First-principles data

compound  symmetry  theory  result
molybdenum manganese tin nitride (Mo$_{2}$MnSnN)  P4/mmm  r²SCAN  worst-axis ρ$_{0λ}$ 12.8 ×10⁻¹⁶ Ω m²; current spin polarization 17 %
Ti-Zn-Sn compound Ti$_{3}$Zn$_{2}$Sn  Cmmm  r²SCAN  worst-axis ρ$_{0λ}$ 44.6 ×10⁻¹⁶ Ω m²
Sr-In compound Sr$_{3}$In$_{4}$  Immm  r²SCAN  worst-axis ρ$_{0λ}$ 79.2 ×10⁻¹⁶ Ω m²
barium strontium rhodium arsenide (BaSrRhAs)  Amm2  r2SCAN+rVV10  worst-axis ρ$_{0λ}$ 455 ×10⁻¹⁶ Ω m²